First-principles data

1. hexagonal Au$_2$GaAlO$_4$ (space group P$\bar{6}$m2, #187): TASK directionally averaged hole effective mass (harmonic mean) 0.567 mₑ
2. Li2Na2SeTe (space group P4mm): MGGAC (remark: doubtful) directionally averaged hole effective mass (harmonic mean) 0.694 mₑ
3. trigonal SrCaNI (space group P$\bar{3}$m1, #164): DFT-PBEsol (remark: doubtful) directionally averaged hole effective mass (harmonic mean) 3.941 mₑ
4. monoclinic Sr$_2$Mg$_3$AsP$_7$ (space group Cm, #8): DFT-r2SCAN directionally averaged hole effective mass (harmonic mean) 0.630 mₑ, largest normal-mode wavenumber at the simulation cell's Brillouin-zone center 492.0 cm⁻¹, E$_{mix}$ (ref. Sr$_5$AsP$_7$ and Mg$_5$AsP$_7$, both Cm) 18.98 meV atom⁻¹
5. rhombohedral Sr$_3$TaVO$_8$ (space group R3m, #160): DFT-HSE06 (remark: doubtful) directionally averaged hole effective mass (harmonic mean) 2.373 mₑ
6. monoclinic AsPTe$_3$ (space group Cm, #8): mBEEF (remark: doubtful: the gap is so narrow that the bands may be inverted) directionally averaged hole effective mass (harmonic mean) 0.162 mₑ
7. monoclinic Cs$_2$BaSn$_2$Te$_4$ (space group C2/m, #12): DFT (LDA) directionally averaged hole effective mass (harmonic mean) 0.567 mₑ
8. tetragonal BeAgAuGeS$_4$ (space group I$\bar{4}$, #82): DFT (LDA) (remark: doubtful: the gap is so narrow that the bands may be inverted) directionally averaged hole effective mass (harmonic mean) 0.172 mₑ
9. tetragonal InGa$_4$P$_5$ (space group I$\bar{4}$m2, #119): r²SCAN+SOC directionally averaged hole effective mass (harmonic mean) 0.264 mₑ
10. cubic MgTiF$_6$ (space group Fm$\bar{3}$m, #225): HLE17 (remark: doubtful) directionally averaged hole effective mass (harmonic mean) 3.930 mₑ
11. monoclinic W$_2$Mo$_2$Te$_5$Se$_3$ (space group Pm, #6): DFT (LDA) directionally averaged hole effective mass (harmonic mean) 1.493 mₑ
12. monoclinic Na$_2$In$_4$I$_3$Cl$_3$ (space group C2, #5): mTASK directionally averaged hole effective mass (harmonic mean) 0.601 mₑ
13. orthorhombic FrTl$_2$NbSe$_2$S$_2$ (space group Fmm2, #42): r²SCAN+D3(BJ)-ATM directionally averaged hole effective mass (harmonic mean) 0.557 mₑ, largest normal-mode wavenumber at the simulation cell's Brillouin-zone center 437.5 cm⁻¹, E$_{mix}$ (ref. FrTl$_2$NbS$_4$ and FrTl$_2$NbSe$_4$, both I$\bar{4}$2m) -14.82 meV atom⁻¹
14. rhombohedral CsLi$_2$Sb (space group R$\bar{3}$m, #166): rMGGAC directionally averaged hole effective mass (harmonic mean) 0.404 mₑ
15. tetragonal Cs$_2$RhF$_5$ (space group P4/mmm, #123): HSEsol directionally averaged hole effective mass (harmonic mean) 6.016 mₑ, Voigt–Reuss–Hill shear modulus 15.30 GPa, Young's modulus (Voigt–Reuss–Hill average) 38.64 GPa, C11 37.04 GPa, C12 9.35 GPa, C13 14.31 GPa
16. Mg2Be2SSe3 (space group P3m1): DFT-PBEsol directionally averaged hole effective mass (harmonic mean) 0.560 mₑ, Voigt–Reuss–Hill shear modulus 21.23 GPa, Young's modulus (Voigt–Reuss–Hill average) 57.12 GPa, C11 94.87 GPa, C12 41.81 GPa